DFT results

We ran PBEsol (partly with r2SCAN force constants) + T-matrix and Boltzmann transport on tungsten on the carbon site in 4H-silicon carbide (4H, hexagonal C site, q=+3, 1 unpaired e⁻, W in a vacancy–interstitial-like position, 1·10²⁰ defects per cm³, free-carrier scattering neglected, 300 K, single-mode RTA) (remark: the same calculation in r2SCAN missed its lab check on dopants that give free carriers; the defect's scattering is probably a little low; leaves out scattering by the defect's spin or reorientation; from a small supercell, whose images affect the defect strongly) and found that its phonon frequency (below which 50% of the heat is carried) is 2.0 THz and its phonon mean free path (below which 50% of the heat is carried) is 560 nm.